{"compound": "Pnma SrCaSn(001) on Pnnm FeAs2(010)", "method": "r²SCAN+rVV10 with HSE06 band edges", "hole barrier from SrCaSn into FeAs2 [eV]": 0.63, "electron barrier from FeAs2 into SrCaSn [eV]": -0.08}